According to HSE06, Cr2MoSe4Te2 (P3m1) (remark: not the ground state; doubtful: it includes the strain energy of another functional's geometry) has an E_form of -0.12 eV/atom.
At the HSE06 level, CuGaSi2O6 (R3) shows an E_form of -2.12 eV/atom.
At the r²SCAN level, Ca2TeF2 (P-3m1) (remark: doubtful) shows a hole conductivity effective mass (directional harmonic mean) of 0.615 m_e.
At the HISS level, Sr2AlNbO6 (strontium aluminum niobate) (Fm-3m) (+2.25% biaxial strain in the (111) plane) shows a calculated lowest direct band-gap energy E_dir of 5.206 eV, a strain energy per atom of 15.01 meV atom⁻¹ and an average in-plane stress (tensile positive) of 8.932 GPa.
At the WC level, PdNi2AgIn2 (Cmmm) shows a near-Fermi-level density of states (DOS, window half-width ≈ 0.2 eV) of 0.600 states/eV per atom.
According to rev-vdW-DF2, Ba2CoNiSb2 (P-6m2) has a net spin moment of 0.23 μB/atom.
According to r²SCAN, Sr2CuAuIn4 (Amm2) (remark: doubtful) has a near-Fermi-level density of states (DOS, window half-width ≈ 0.2 eV) of 0.392 states/eV per atom.
According to BEEF-vdW, TiTa2Ge6 (C222) has a volume of 16.3 Å^3/atom.